According to transition-state theory on r2SCAN+rVV10 (no better than guessing on published processes), the initial uptake of (diisopropylamino)silane after the inhibitor aniline (100 Pa; a full layer wherever it stays) on bare W(110) versus amorphous Si3N4 with 4.3 NH2 and 4.3 NH per nm² (precursor at 10 Pa) (remark: this method missed its lab check on sticking probabilities; first steps on ideal surfaces, not a film's selectivity; one patch of a glass that a learned potential made; the slab has a lower form; this approach missed its lab check on selectivity; uptake on Si3N4 may be too low; uptake on W(110) may be too high) has a log10(R_W(110)/R_Si3N4) for uptake at 150 °C of 12.6, a log10(R_W(110)/R_Si3N4) for uptake at 250 °C of 11.4 and a log10(R_W(110)/R_Si3N4) for uptake at 350 °C of 10.6.